DFT results

r2SCAN meta-GGA predicts that a (210) slab of hafnium cobalt phosphide (HfCoP) (Pnma, orthorhombic) (remark: on (210), next to Co and Hf, at a higher saddle than the lowest, with the bond at 1.98 Å) has an E$_{TS}$ for N$_{2}$ dissociation in r2SCAN of 1.310 eV. r2SCAN meta-GGA gives the (201) surface of Ta3GeSi5 (C2) (remark: on (201), next to Ta, at a higher saddle than the lowest, with the bond at 1.30 Å) an E$_{TS}$ for N$_{2}$ dissociation in r2SCAN of 0.71 eV. r2SCAN meta-GGA gives the (0001) surface of TaAl12 (P63/m) (remark: on (0001), next to Al and Ta, at a higher saddle than the lowest, with the bond at 1.87 Å) an E$_{TS}$ for N$_{2}$ dissociation in r2SCAN of 0.44 eV.